DFT results

We ran hybrid DFT (HSE06) on Nb3CN2 in Amm2 and found that its bulk modulus is 301 GPa.

We ran hybrid DFT (HSE06) on CsHHfF6 in P1 and found that its bulk modulus is 5 GPa.

We ran MACE-MPA-0 (machine-learned potential) on CaCuAg in Imma and found that its bulk modulus is 52 GPa.

We ran PET-OMAD-S (machine-learned potential) on NbCoCuAl in F-43m and found that its bulk modulus is 175 GPa.

When ScGa3O6 in P-6m2 is calculated with DFT (PBEsol), the bulk modulus is 184 GPa.

When LiAlTe2 in P-3m1 is calculated with PET-MAD-S 1.6 (machine-learned potential), the bulk modulus is 38 GPa.

When Fr2AsOCl5 in I4mm is calculated with DFT (PBEsol), the bulk modulus is 11 GPa.

When RuAl7 in Cmmm is calculated with PET-MAD-S 1.6 (machine-learned potential), the bulk modulus is 101 GPa.

We ran PET-OMat-S (machine-learned potential) on Be3CdZn2Se6 in P3m1 and found that its bulk modulus is 60 GPa.

We ran DFT (PBEsol) on VHfCN in I41md and found that its bulk modulus is 273 GPa.

When GaAl2Bi3 in Imm2 is calculated with optB88-vdW, the bulk modulus is 37 GPa.

We ran MACE-MPA-0 (machine-learned potential) on TiHfCr4 in F-43m and found that its bulk modulus is 173 GPa.